Computed values

LaCeCuO4 (No. 63) by MACE-MPA-0 (machine-learned potential) → ΔHf -2.86 eV atom⁻¹
V5Mo4 (No. 139) by r²SCAN+D3(BJ)-ATM → ΔHf -0.10 eV atom⁻¹
Nb3W3Ga2 (No. 155) by LAK (remark: doubtful: it includes the strain energy of another functional's geometry) → ΔHf -0.05 eV atom⁻¹
Cu5PdIn2SnSb (No. 6) by DFT (r2SCAN) → ΔHf -0.03 eV atom⁻¹
HfCo2Ga (No. 194) by hybrid DFT (HSE06) → ΔHf -0.07 eV atom⁻¹
Al8P5As3 (Pm) by SCAN (remark: doubtful: it includes the strain energy of another functional's geometry) → ΔHf -0.70 eV atom⁻¹
Cr3W3Pt2 (No. 155) by SevenNet-0 (machine-learned potential) → ΔHf -0.11 eV atom⁻¹
TiW4Si10 (I4/mmm) by rVV10+SOC → ΔHf -0.21 eV atom⁻¹
Cu2NiAlTe4 (No. 121) by DFT (r2SCAN) → ΔHf -0.23 eV atom⁻¹
NiTi2O5 (No. 63) by r²SCAN+rVV10 (remark: doubtful: it includes the strain energy of another functional's geometry) → ΔHf -2.81 eV atom⁻¹
BeZnCd2SeTe3 (Cm) by r²SCAN+rVV10 (remark: doubtful: it includes the strain energy of another functional's geometry) → ΔHf -0.51 eV atom⁻¹
YFe2GeP (I4mm) by SOGGA (remark: doubtful: it includes the strain energy of another functional's geometry) → ΔHf -0.89 eV atom⁻¹
TaPt5 (No. 12) by mBEEF (remark: doubtful: it includes the strain energy of another functional's geometry) → ΔHf -0.55 eV atom⁻¹
Cr2CoGaO6 (No. 146) by WC (remark: doubtful: it includes the strain energy of another functional's geometry) → ΔHf -1.89 eV atom⁻¹
KPO2F2 (No. 62) by hybrid DFT (HSE06) → ΔHf -2.62 eV atom⁻¹
GaBN2 (Amm2) by vdW-DF3-opt2 → ΔHf -0.61 eV atom⁻¹